Simulation summary

DFT-r2SCAN run on O12 Rb1 W4 [Im3̄m] finished: shear modulus = 144.2 GPa, Young's modulus = 362 GPa